Simulation summary

bare Ag(111), ordered monolayer of the alkyne C8H6 (R-C≡CH → RCC* + ½ H2, R = phenyl) by optB88-vdW on rev-vdW-DF2 geometries (remark: not checked against measurements; a small difference, which magnifies errors) → differential reaction energy per molecule from 3.47 to 3.97 molecules/nm² (negative = favorable) -1.3 eV, differential reaction energy per molecule from 3.97 to 4.63 molecules/nm² (negative = favorable) -0.8 eV
ZnSnO3 in the amorphous state, reaction Zn-O + NH3 → Zn-NH2 + H-O of one molecule with one Zn-O bond, at one representative 2.09 Å Zn–O bond, attacked Zn coordinated by 4 O, leaving O by 2 Sn and 1 Zn at 95° and 140° to that bond by r2SCAN+rVV10 (remark: not checked against measurements; a learned potential made the glass; other bonds change too; the search is unsure in glasses with a metal) → energy of the unreacted molecule adjacent to the bond vs. the isolated molecule and guest-free glass 1.27 eV
gas-phase ligand transfer Hf(N(CH3)2)4 + SiCl4 -> Hf(N(CH3)2)3Cl + SiCl3N(CH3)2 by r2SCAN-D4//ωB97X-D3(BJ) (remark: not checked against measurements; a far lower saddle may exist) → H(TS) − H(separated reactants) at 298 K on the singlet (S = 0) surface -43.4 kJ mol⁻¹
aqueous H2O2 + Hf(OH)3(NHHf(OH)3) reaction that gives Hf(OH)3(OOH) + Hf(OH)3(NH2), pure water as a continuum only, non-dissociated solutes at 1 mol/L by DLPNO-CCSD(T)/CBS//B3LYP-D4 plus ωB97M-V/SMD solvation (remark: checked against only a few measurements) → reaction Gibbs energy Δ_rG at 25 °C -66.3 kJ mol⁻¹
Ta [Im-3m], vacancy-assisted potassium migration, on the Ta sublattice, in a pair with one Ta vacancy by optB86b-vdW on r2SCAN geometries (remark: the same calculation in r2SCAN missed its lab check on differences between solutes; may not be converged with the cell's size) → activation energy for diffusion including vacancy formation, thermal equilibrium vacancies 2.96 eV, extrinsic diffusion activation energy (fixed vacancy concentration) -0.23 eV
oxidation of the Ge–Si bond in Ge(OH)3-SiH3 (a cluster model of SiGe) by aqueous H2O2 in the presence of F⁻, microsolvated by 3 additional waters, 1 M etchant with its components preassociated, oxidation via a stepwise route by ωB97M-V/C-PCM//B3LYP-D4 (remark: this method missed its lab check; B3LYP-D4 and ωB97M-V disagree, so the saddle may be misplaced; ωB97M-V's barriers for Ge and SiGe are far above those from measured etch rates) → effective activation Gibbs energy at 25 °C (maximum rise above the lowest preceding minimum, reactants included) 95.2 kJ mol⁻¹, log10(k_Eyring/s⁻¹) per bond at 25 °C with 1 mol/L pre-associated etchant -3.9
NH3-promoted aqueous hydrolysis of SiH3-H at the Si-H bond, associative pathway, 3 additional explicit waters, etchant concentration 1 mol/L by ωB97M-V/SMD//B3LYP-D4 (remark: this method missed its lab check; no saddle was found, so a constrained structure stands in for it) → electronic energy of the second transition state (Si–H bond breaking) with respect to the isolated reactants 56.6 kJ mol⁻¹
BAs (space group F-43m) doped with 5.7×10²⁰ cm⁻³ Ge occupying 1.56% of the As sublattice, periodic neutral impurities, r2SCAN lattice of the undoped host by r²SCAN (remark: not checked against measurements) → mean linear eigenstrain of the cell -0.001 %, solute lattice expansion coefficient (linear strain per solute number density) -0.02 Å³, theoretical ΔE_g from dopant-induced strain only 0.000 eV
Fe [Im-3m], vacancy-trapped chlorine, FM by RPBE (remark: not checked against measurements; the small cell strains the interstitial, raising its energy) → base-10 logarithm of the number of vacancies per host atom needed to bind half of the chlorine atoms at 100 °C -57.8, base-10 logarithm of the number of vacancies per host atom needed to bind half of the chlorine atoms at 400 °C -32.8, base-10 logarithm of the number of vacancies per host atom needed to bind half of the chlorine atoms at 800 °C -21.2
Ru(0001) (clean), band of the rock of CH2 bonded to C and three Ru (one mode per cell) at the reacting site before the step Et* + H* → C2H6 (earlier: C2H6 dissociates at a bond to H), A_cell = 1.0 nm² by rev-vdW-DF2 (remark: not checked against measurements) → surface-normal component of the infrared intensity per cell 0.0 km/mol
amorphous In-Ga-Zn oxide (In:Ga:Zn = 1:3:2), O atom (bonded to 2 Ga and 2 Zn; 3.13 Å from the defect) at interstitial H (charge -1; as a hydroxyl; nearest metals Zn at 2.4 Å, Ga at 2.4 Å, In at 2.7 Å, Zn at 2.8 Å and Zn at 2.8 Å) by r²SCAN (remark: not checked against measurements; a learned potential made the glass; metals trap two of the electrons, and in HSE06 such forms are almost never as stable as charge +1; without the cell's charged background, about 0.2 eV higher per unit of positive charge; with the core hole its sign may differ) → O 1s binding energy shift without final-state effects, relative to the O average in the defect-free film 0.44 eV, initial-state O 1s core-level binding energy shift relative to the same atom in the defect-free structure -0.06 eV
SiH3(NMe2) adsorbed on AlN(0001), with three F for every four top Al atoms, undissociated, 1.00 molecules/nm² by r2SCAN+rVV10 (remark: the slab has an unscreened polarization field; a bond of the surface opens) → net Bader charge of the adsorbate 0.07 e, vacuum level shift ΔE_vac due to adsorption -0.34 eV
the reaction Al(iPr-amd)Cl* → Al(iPr-amd)* + Cl* on Al-terminated Ni2Al3(10-11), iPr-amd: N,N'-diisopropylacetamidinate by harmonic transition-state theory on rev-vdW-DF2 (remark: this method missed its lab check on barriers) → base-10 logarithm of the forward reaction rate constant in s⁻¹ at 200 °C 2.9, base-10 logarithm of the forward reaction rate constant in s⁻¹ at 300 °C 4.9, base-10 logarithm of the forward reaction rate constant in s⁻¹ at 400 °C 6.3, lg(k_rev/s⁻¹) at 300 °C, site-normalised, unit coverages 6.3
o-HfO2 [Pca21], F_O-Ti_Hf pair, charge +2, spin 1/2, on the O site with 3 Hf at a mean 2.10 Å, about C1 symmetry, nucleus: Hf with 7 O at 2.11 to 2.22 Å, 2.16 Å from the atom with the most spin by HSE (remark: the electron may be partly the host's own) → net spin within the atom's Voronoi cell -0.007 electrons, site-projected net spin of p character (PAW sphere) -0.001 electrons, d contribution to the site's PAW-sphere spin magnetisation -0.006 electrons
F occupying the oxygen site in amorphous 2:1:3 In-Ga-Zn oxide, O site originally coordinated by two Zn at 1.98 and 2.02 Å and two In at 2.07 and 2.23 Å by HSE06 (relaxed in HSE06) (remark: a learned potential made the glass; not checked against measurements; one site in one model) → Fermi level, counted upwards from the conduction band minimum, at which the ion takes two electrons and parts into a neutral O vacancy and a distant ion (charge +1) 0.31 eV
α-cristobalite SiO2(101) with 4.9 single silanols per nm², band of the torsion of OH bonded to Si (one mode per cell) at the reacting site after the step O-Ru(C5H5)* + H2O + H2O → O-Ru(OH)* + CpH + H2O (earlier: RuCp2 binds at O-H and loses Cp as CpH), 1.6 nm² cell by r2SCAN+rVV10 (remark: such values missed their lab check in r2SCAN+rVV10; the product may have lower forms) → harmonic frequency ω 827 cm-1, ω_harm (D in place of H) 594 cm-1